Calculated properties

1. Pt6GaAs in P4/mmm: r²SCAN ρ_calc 17.81 g/cm^3, avg. NN distance rNN 2.765 Å, cell length a 3.958 Å, cell length c 7.829 Å, mean bond length between the As site and its 12 nearest neighbours 2.808 Å
2. Hf2Pt3S2Se8 in P-3m1: PBE+D3(BJ) ρ_calc 8.415 g/cm^3, avg. NN distance rNN 2.542 Å, cell length a 3.706 Å, cell length c 27.18 Å, mean bond length between the Hf site and its 6 nearest neighbours 2.615 Å
3. NiCuAl4 in P4/mmm: GGA-PBE ρ_calc 4.031 g/cm^3, avg. NN distance rNN 2.475 Å, cell length a 4.127 Å, cell length c 5.567 Å, mean bond length between the Ni site and its 10 nearest neighbours 2.531 Å
4. Cd2Sn2AsP3 in Fmm2: r²SCAN ρ_calc 5.005 g/cm^3, avg. NN distance rNN 2.556 Å
5. GeVCSn in P3m1: GGA-PBEsol (remark: not the ground state) ρ_calc 5.966 g/cm^3, avg. NN distance rNN 2.124 Å, cell length a 3.412 Å, cell length c 7.020 Å, first-shell ⟨d⟩ at the V site 1.913 Å
6. CaZnO2 in P-4m2: GGA-PBE ρ_calc 3.839 g/cm^3, avg. NN distance rNN 2.091 Å, cell length a 3.583 Å, cell length c 4.632 Å, mean bond length between the Ca site and its 4 nearest neighbours 2.232 Å
7. Na6CSe in P-6m2: GGA-PBEsol ρ_calc 2.125 g/cm^3, avg. NN distance rNN 2.658 Å, cell length a 4.862 Å, cell length c 8.741 Å, first-shell ⟨d⟩ at the Na site 2.865 Å
8. K5AgTe3 in P-62m: GGA-PBEsol ρ_calc 2.974 g/cm^3, avg. NN distance rNN 3.120 Å, cell length a 9.387 Å, cell length c 5.021 Å, first-shell ⟨d⟩ at the Te site 2.740 Å
9. Co2RhAl in Immm: GGA-PBEsol ρ_calc 8.608 g/cm^3, avg. NN distance rNN 2.468 Å, cell length a 2.831 Å, b-axis length 4.045 Å, cell length c 8.346 Å, mean bond length between the Rh site and its 12 nearest neighbours 2.630 Å
10. Sb3InO4Se2 in Amm2: GGA-PBEsol ρ_calc 7.037 g/cm^3, avg. NN distance rNN 2.340 Å, cell length a 5.239 Å, b-axis length 5.240 Å, cell length c 12.07 Å, mean bond length between the Sb site and its 4 nearest neighbours 2.195 Å
11. AlP in P-6m2: r²SCAN ρ_calc 2.894 g/cm^3, avg. NN distance rNN 2.553 Å, cell length a 3.562 Å, cell length c 3.027 Å, minimum distance from Al to any other atom 2.553 Å [experimental value: AlP (cubic, F-43m): density = 2.4 g/cm³ (300 K)]
12. Ba2BiTaSe6 in Fm-3m: GGA-PBE ρ_calc 6.097 g/cm^3, avg. NN distance rNN 2.830 Å, cell length a 10.74 Å, first-shell ⟨d⟩ at the Se site 2.555 Å
13. ordered Zn0.25Hg0.75Te in P-43m: r²SCAN ρ_calc 7.259 g/cm^3, avg. NN distance rNN 2.734 Å, cell length a 6.458 Å, mean bond length between the Hg site and its 4 nearest neighbours 2.841 Å
14. ordered Ta0.2Nb0.8C in R-3m: GGA-PBE ρ_calc 9.038 g/cm^3, avg. NN distance rNN 2.237 Å, cell length a 3.169 Å, cell length c 38.83 Å, mean bond length between the C site and its 6 nearest neighbours 2.241 Å
15. HfVO4 in R-3m: GGA-PBEsol ρ_calc 8.447 g/cm^3, avg. NN distance rNN 2.060 Å, cell length a 3.465 Å, cell length c 16.65 Å, mean bond length between the V site and its 8 nearest neighbours 2.068 Å
16. ordered Sn0.25Ge0.75Se in Cm: GGA-PBEsol ρ_calc 5.931 g/cm^3, avg. NN distance rNN 2.696 Å, cell length a 7.018 Å, b-axis length 3.977 Å, cell length c 13.33 Å, conventional-cell β 100.8 deg
17. YGa2AlN4 in Pm: GGA-PBE ρ_calc 4.972 g/cm^3, avg. NN distance rNN 1.961 Å, cell length a 5.351 Å, b-axis length 3.336 Å, cell length c 5.827 Å, conventional-cell β 91.06 deg
18. silica in I4_1/amd: GGA-PBEsol ρ_calc 3.799 g/cm^3, avg. NN distance rNN 1.771 Å, cell length a 3.516 Å, minimum distance from Si to any other atom 1.771 Å [experimental value: SiO2 (amorphous, silica glass): density = 2.21 g/cm³]
19. vacancy-ordered double perovskite Cs2TeCl6 in Fm-3m, -1.5% uniaxial strain along [110]: GGA-PBEsol ρ_calc 3.564 g/cm^3, avg. NN distance rNN 2.788 Å, shortest Cs nearest-neighbour distance 3.637 Å, maximum first-shell bond length around cesium 3.699 Å, mean lateral strain ε_lat 0.388 % [experimental value: unstrained Cs2TeCl6 (K2PtCl6 type, Fm-3m): density = 3.49 g/cm³ (298 K, pycnometry in toluene)]
20. CdMnS2 in P3m1: GGA-PBE (remark: not the ground state) ρ_calc 3.988 g/cm^3, avg. NN distance rNN 2.458 Å, cell length a 4.096 Å, cell length c 6.636 Å, mean bond length between the S site and its 4 nearest neighbours 2.503 Å
21. fluorite-type tin dioxide in Fm-3m: GGA-PBE ρ_calc 7.368 g/cm^3, avg. NN distance rNN 2.226 Å, cell length a 5.141 Å, mean bond length between the Sn site and its 8 nearest neighbours 2.226 Å [experimental value: SnO2 (tetragonal, P42/mnm): density = 6950 kg/m³ (293 K)]
22. ScYAl2O6 in I-42m: LDA ρ_calc 5.011 g/cm^3, avg. NN distance rNN 1.920 Å, cell length a 5.091 Å, cell length c 7.256 Å, mean bond length between the Y site and its 8 nearest neighbours 2.427 Å
23. In3BN4 in Pm: r²SCAN ρ_calc 6.570 g/cm^3, avg. NN distance rNN 1.864 Å, cell length a 5.331 Å, b-axis length 3.378 Å, cell length c 5.774 Å, conventional-cell β 91.20 deg
24. BaCaSn2O6 in P4/mmm: GGA-PBEsol ρ_calc 6.300 g/cm^3, avg. NN distance rNN 2.189 Å, cell length a 4.070 Å, cell length c 8.129 Å, mean bond length between the Ba site and its 12 nearest neighbours 2.920 Å